Simulation summary

Calculations on ordered HgS0.5Se0.5 (P3m1, #156) ((0001) in-plane biaxial strain of -3%) with Stillinger-Weber (force field) yield a lowest optical phonon at the zone centre (negative if imaginary) of 49.59 cm⁻¹.
Calculations on ThZn2 (P6/mmm, #191) ([1-100]–[11-20] shear strain: +2.4%) with r²SCAN yield a lowest optical phonon at the zone centre (negative if imaginary) of 111.2 cm⁻¹.
With rigid-ion Morse (force field), we obtain for zinc metastannate (ZnSnO3) (Cm, #8) (remark: doubtful: it relaxed to a cell whose proportions differ from the given one's by over 8%) a lowest optical phonon at the zone centre (negative if imaginary) of -63.40 cm⁻¹.
Calculations on Sc2CN (R-3m) with LDA yield a lowest optical phonon at the zone centre (negative if imaginary) of 233.6 cm⁻¹.
Calculations on ordered GaP0.8As0.2 (R3m, #160) with MACE-MPA-0+D3(BJ) (machine-learned potential) yield a lowest optical phonon at the zone centre (negative if imaginary) of 49.68 cm⁻¹.
With rVV10, we obtain for ordered Sn0.5Ge0.5Se (Pmc21, #26) (uniaxial strain ε = -1.5% along [100]) a lowest optical phonon at the zone centre (negative if imaginary) of 27.00 cm⁻¹.
With SevenNet-l3i5+D3(BJ) (machine-learned potential), we obtain for InAlO3 (R3m) (-0.8% uniaxial strain along [0001]) a lowest optical phonon at the zone centre (negative if imaginary) of 176.4 cm⁻¹.
Calculations on YGaN2 (R-3m, #166) (same cell size and shape as YInN2) with PBE yield a lowest optical phonon at the zone centre (negative if imaginary) of -88.45 cm⁻¹.
With MACE-MPA-0+D3(BJ) (machine-learned potential), we obtain for SiTeO4 (Cmmm) a lowest optical phonon at the zone centre (negative if imaginary) of 34.63 cm⁻¹.
With SevenNet-l3i5 (machine-learned potential), we obtain for Li2NbBiO6 (R-3, #148) a lowest optical phonon at the zone centre (negative if imaginary) of 112.0 cm⁻¹.
With PBE, we obtain for ordered AlP0.5Sb0.5 (R3m, #160) ((0001) in-plane biaxial strain of +1.6%) a lowest optical phonon at the zone centre (negative if imaginary) of 78.46 cm⁻¹.
Calculations on TiS (P63/mmc) (-1.5% uniaxial strain along [11-20]) with vdW-DF-C09 yield a lowest optical phonon at the zone centre (negative if imaginary) of 249.3 cm⁻¹.
Calculations on Sn3SSe2 (Immm, #71) with PET-MAD-S 1.6 (machine-learned potential) yield a lowest optical phonon at the zone centre (negative if imaginary) of -102.9 cm⁻¹.
With MACE-MPA-0 (machine-learned potential), we obtain for SnSi5 (P3m1, #156) a lowest optical phonon at the zone centre (negative if imaginary) of 73.59 cm⁻¹.
With PET-OMat-S (machine-learned potential), we obtain for IrNi3Si4 (Cc, #9) a lowest optical phonon at the zone centre (negative if imaginary) of 78.08 cm⁻¹.
Calculations on Ga2AlP3 (P3m1) (+1.2% biaxial strain in the (0001) plane) with MACE-MPA-0+D3(BJ) (machine-learned potential) yield a lowest optical phonon at the zone centre (negative if imaginary) of 48.75 cm⁻¹.
With LDA, we obtain for SiSe2 (I-42d) a lowest optical phonon at the zone centre (negative if imaginary) of 66.89 cm⁻¹.
Calculations on ordered Hf0.75Zr0.25Se2 (Amm2, #38) with SevenNet-0 (machine-learned potential) yield a lowest optical phonon at the zone centre (negative if imaginary) of 55.52 cm⁻¹.
With r²SCAN, we obtain for LaCd2 (P6/mmm, #191) a lowest optical phonon at the zone centre (negative if imaginary) of 74.07 cm⁻¹.
With MS2, we obtain for a two-dimensional structure of phosphorus (P) a lowest optical phonon at the zone centre (negative if imaginary) of 148.9 cm⁻¹.
With SevenNet-0 (machine-learned potential), we obtain for WC-type MoN (P-6m2) (-2% biaxial strain in the (10-10) plane) a lowest optical phonon at the zone centre (negative if imaginary) of 234.9 cm⁻¹.
With r²SCAN, we obtain for Ba2ZnMoO6 (Fm-3m, #225) a lowest optical phonon at the zone centre (negative if imaginary) of 119.8 cm⁻¹.
With LDA, we obtain for PbCdSeTe (R3m, #160) a lowest optical phonon at the zone centre (negative if imaginary) of 60.12 cm⁻¹.
With rev-vdW-DF2, we obtain for ordered W0.5Mo0.5Te2 (P-6m2, #187) ((0001) in-plane biaxial strain of +2%) a lowest optical phonon at the zone centre (negative if imaginary) of 24.08 cm⁻¹.